At the DFT (LDA) level, Fr₃CsH₄O₄ (P1, triclinic) (remark: doubtful: it includes the strain energy of another functional's geometry) shows an E_f of -1.48 eV atom⁻¹.

According to WC, Mg₂BiPO₆ (Cmcm, orthorhombic) (remark: doubtful: it includes the strain energy of another functional's geometry) has an E_f of -2.30 eV atom⁻¹.

According to PET-OMat-S (machine-learned potential), Ti₄IrRh (P4/mmm, tetragonal) has an E_f of -0.66 eV atom⁻¹.

At the hybrid DFT (HSE06) level, Ag12InAu3 (Fmm2) (remark: doubtful: it includes the strain energy of another functional's geometry) shows an E_f of -0.05 eV atom⁻¹.

At the optB88-vdW level, LaAg2Sn (P63/mmc) (remark: doubtful: it includes the strain energy of another functional's geometry) shows an E_f of -0.36 eV atom⁻¹.

At the DFT (r2SCAN) level, Co2AgCu3 (P3m1) shows an E_f of 0.15 eV atom⁻¹.

According to hybrid DFT (HSE06), MgCu2SnTe4 (P-42m) has an E_f of -0.44 eV atom⁻¹.

At the MACE-MPA-0 (machine-learned potential) level, Pb₃GeO₈ (P2, monoclinic) shows an E_f of -1.15 eV atom⁻¹.